{"formula": "dissociative electron ionisation of isolated CHF2CF2CH2F to CHF2CF2CH2⁺ + F + 2e⁻ (cation rearranged)", "case": "parent molecule: 1,1,2,2,3-pentafluoropropane", "xc": "PBE0-D3(BJ)//ωB97X-D3(BJ)", "thermochemical threshold at 0 K [eV]": 12.44}
{"formula": "the gas-phase dissociative electron attachment e⁻ + NbCl5(CO) → NbCl4(CO) + Cl⁻", "xc": "PBE0-D3(BJ)//ωB97X-D3(BJ)", "remark": "not checked against measurements", "thermochemical threshold at 0 K [eV]": -0.70}
{"formula": "gas-phase dissociative ionization e⁻ + MnMe(CO)4 → MnMe(CO)3⁺ + CO + 2 e⁻", "xc": "ωB97M-V//ωB97X-D3(BJ)", "remark": "not checked against measurements; far from the other functionals; a ground state's spin is unsure", "thermochemical threshold at 0 K [eV]": 7.62}
{"formula": "H-loss channel forming ZnF⁻ in DEA to gaseous ZnHF", "xc": "PBE0-D3(BJ)//ωB97X-D3(BJ)", "remark": "not checked against measurements", "thermochemical threshold at 0 K [eV]": 1.44}
{"formula": "gas-phase dissociative ionization e⁻ + GaCl(OEt) → GaCl + OEt⁺ (rearranged) + 2 e⁻", "xc": "B2GP-PLYP-D3(BJ)//ωB97X-D3(BJ)", "remark": "not checked against measurements", "thermochemical threshold at 0 K [eV]": 7.83}
{"formula": "the gas-phase dissociative ionization e⁻ + W(OMe)3 → W(OMe)2 + OCH3⁺ (rearranged) + 2 e⁻", "xc": "ωB97M-V//ωB97X-D3(BJ)", "remark": "not checked against measurements; a ground state's spin is unsure", "thermochemical threshold at 0 K [eV]": 10.65}
{"formula": "gas-phase dissociative ionization e⁻ + Al(vinyl)Cl2 → Al(vinyl)Cl⁺ + Cl + 2 e⁻", "xc": "ωB97M-V//ωB97X-D3(BJ)", "remark": "not checked against measurements", "thermochemical threshold at 0 K [eV]": 12.05}
{"formula": "gas-phase dissociative electron attachment e⁻ + BEtCl → BEt + Cl⁻", "xc": "B2GP-PLYP-D3(BJ)//ωB97X-D3(BJ)", "remark": "not checked against measurements", "thermochemical threshold at 0 K [eV]": 0.67}
{"formula": "reaction AlCl2(NH2)(g) + e⁻ → AlCl2⁺(g) + NH2⁻(g) + e⁻", "xc": "r2SCAN-D4//ωB97X-D3(BJ)", "remark": "not checked against measurements", "thermochemical threshold at 0 K [eV]": 11.75}
{"formula": "the gas-phase dissociative ionization e⁻ + InF3(PMe3) → InF2(PMe3)⁺ + F + 2 e⁻", "xc": "r2SCAN-D4//ωB97X-D3(BJ)", "remark": "not checked against measurements", "thermochemical threshold at 0 K [eV]": 11.39}
{"formula": "gas-phase dissociative ionization e⁻ + TaMe2 → TaMe⁺ + CH3 + 2 e⁻", "xc": "ωB97M-V//ωB97X-D3(BJ)", "remark": "not checked against measurements", "thermochemical threshold at 0 K [eV]": 10.05}
{"formula": "gas-phase dissociative ionization e⁻ + Cu(acac)(SMe2) → Cu(SMe2) + acac⁺ (rearranged) + 2 e⁻", "case": "acac: acetylacetonato", "xc": "ωB97M-V//ωB97X-D3(BJ)", "remark": "not checked against measurements", "thermochemical threshold at 0 K [eV]": 12.45}
{"formula": "the gas-phase dissociative ionization e⁻ + Ta(NtBu)(NEt2) → Ta(NEt2) + NtBu⁺ (rearranged) + 2 e⁻", "xc": "B2GP-PLYP-D3(BJ)//ωB97X-D3(BJ)", "remark": "not checked against measurements; spin-contaminated", "thermochemical threshold at 0 K [eV]": 12.34}
{"formula": "gas-phase ion-pair formation e⁻ + SeMe(vinyl) → SeMe⁻ + C2H3⁺ + e⁻", "xc": "B2GP-PLYP-D3(BJ)//ωB97X-D3(BJ)", "remark": "not checked against measurements", "thermochemical threshold at 0 K [eV]": 10.03}
{"formula": "gas-phase DEA pathway of Mo(OH)4 with Mo(OH)3⁻ as the ionic fragment and OH as the neutral fragment", "xc": "r2SCAN-D4//ωB97X-D3(BJ)", "remark": "not checked against measurements", "thermochemical threshold at 0 K [eV]": 2.95}
{"formula": "gas-phase electron-impact dissociative ionization WI2 + e⁻ → I⁺ + WI + 2e⁻", "xc": "PBE0-D3(BJ)//ωB97X-D3(BJ)", "remark": "not checked against measurements; includes a large, rough spin-orbit shift", "thermochemical threshold at 0 K [eV]": 13.55}
{"formula": "gas-phase electron–CF2BrCF2Br collision process yielding the CF2BrCFBr⁺ fragment ion, a neutral F atom and 2 free electrons", "case": "parent molecule: 1,2-dibromotetrafluoroethane", "xc": "CCSD(T)//ωB97X-D3(BJ)", "thermochemical threshold at 0 K [eV]": 13.38}
{"formula": "gas-phase dissociative ionization e⁻ + Si(NMe2)2(OH) → Si(NMe2)(OH)⁺ + NMe2 + 2 e⁻", "xc": "r2SCAN-D4//ωB97X-D3(BJ)", "remark": "not checked against measurements", "thermochemical threshold at 0 K [eV]": 9.89}
{"formula": "the gas-phase dissociative ionization e⁻ + SiMe3(NCO) → SiMe2(NCO)⁺ + CH3 + 2 e⁻", "xc": "CCSD(T)//ωB97X-D3(BJ)", "remark": "not checked against measurements", "thermochemical threshold at 0 K [eV]": 10.54}
{"formula": "gas-phase dissociative ionization e⁻ + PdCp(NH2) → PdCp + NH2⁺ + 2 e⁻", "xc": "PBE0-D3(BJ)//ωB97X-D3(BJ)", "remark": "not checked against measurements; a structure keeps a stray imaginary mode", "thermochemical threshold at 0 K [eV]": 13.33}
{"formula": "the gas-phase dissociative ionization e⁻ + TaH2F → TaH2⁺ + F + 2 e⁻", "xc": "ωB97M-V//ωB97X-D3(BJ)", "remark": "not checked against measurements", "thermochemical threshold at 0 K [eV]": 14.24}
{"formula": "the gas-phase ion-pair formation e⁻ + MoCpBr → MoCp⁺ + Br⁻ + e⁻", "xc": "CCSD(T)//ωB97X-D3(BJ)", "remark": "not checked against measurements", "thermochemical threshold at 0 K [eV]": 7.30}
{"formula": "gas-phase ion-pair formation e⁻ + CH2=CHCN → C2H3⁺ + CN⁻ + e⁻", "case": "parent molecule: acrylonitrile", "xc": "ωB97M-V//ωB97X-D3(BJ)", "remark": "not checked against measurements", "thermochemical threshold at 0 K [eV]": 10.18}
{"formula": "gas-phase dissociative ionization e⁻ + HfCl4(PMe3) → HfCl4⁺ + PMe3 + 2 e⁻", "xc": "ωB97M-V//ωB97X-D3(BJ)", "remark": "not checked against measurements", "thermochemical threshold at 0 K [eV]": 12.46}